Ba2NiCu in No. 160, neutral Cu vacancy (VCu), vs. pure elements, 28 atoms/cell by MS-PBEl (remark: doubtful: it includes the strain energy of another functional's geometry) => E_form 0.35 eV
ordered GeS0.25Te0.75 in No. 8, neutral S vacancy (VS) (site 1 of 2), vs. pure elements, 32 atoms/cell by r2SCAN => E_form 1.74 eV
MgRh2Si in No. 123, neutral Mg vacancy (VMg), vs. pure elements, 32 atoms/cell by PET-OMat-S (machine-learned potential) => E_form 1.92 eV
In4AlP2Sb3 in No. 1, neutral interstitial H atom (H_{i}), vs. pure elements, 30 atoms/cell by PBEsol => E_form 0.82 eV
ScPbIO6 in No. 149, neutral I self-interstitial (I_{i}), vs. pure elements, 27 atoms/cell by r2SCAN (remark: doubtful: two programs disagree under PBEsol) => E_form 3.60 eV
Ti12NiAl3 in No. 123, neutral Ti vacancy (VTi) (site 4 of 5), vs. pure elements, 32 atoms/cell by BEEF-vdW (remark: doubtful: it includes the strain energy of another functional's geometry) => E_form 1.69 eV
Hf3Te in No. 1, neutral Hf vacancy (VHf) (next to 10 Hf and 3 Te), hafnium-rich, 32 atoms/cell by r2SCAN => E_form 2.06 eV
KCuS in No. 194, neutral S vacancy (VS), vs. pure elements, 24 atoms/cell by vdW-DF2 (remark: doubtful: it includes the strain energy of another functional's geometry) => E_form 2.93 eV
Ir5Co7 in No. 25, neutral Ir vacancy (VIr) (site 1 of 5), iridium-rich, 48 atoms/cell by PBEsol => E_form 2.45 eV
CrHfCN in No. 8, neutral C vacancy (VC), vs. pure elements, 32 atoms/cell by PBEsol (remark: doubtful) => E_form 0.94 eV
ordered Ga0.25Al0.75Sb in No. 156, neutral Sb-on-Ga antisite (SbGa), vs. pure elements, 32 atoms/cell by PET-OMat-S (machine-learned potential) => E_form 1.47 eV
Hf2Pd in No. 227, neutral Pd self-interstitial (Pd_{i}), hafnium-rich, 24 atoms/cell by SOGGA (remark: doubtful: it includes the strain energy of another functional's geometry) => E_form 1.18 eV
Zr10NiSnSb4 in No. 5, neutral Sn-on-Zr antisite (SnZr) (6-fold site), vs. pure elements, 32 atoms/cell by PET-OMat-S (machine-learned potential) => E_form 1.24 eV
In5P2AsSb2 in No. 8, neutral In-on-P antisite (InP), vs. pure elements, 30 atoms/cell by PBEsol (remark: doubtful: it includes the strain energy of another functional's geometry) => E_form 1.81 eV
MnCoPt6 in No. 123, neutral Co vacancy (VCo), vs. pure elements, 32 atoms/cell by r2SCAN+rVV10 (remark: not the ground state; doubtful: it includes the strain energy of another functional's geometry) => E_form 1.28 eV
In5Ga3Te2Se6 in No. 156, neutral Ga-on-In antisite (GaIn) (site 5 of 5), vs. pure elements, 48 atoms/cell by r2SCAN+D3(BJ)-ATM (remark: doubtful: it includes the strain energy of another functional's geometry) => E_form 0.05 eV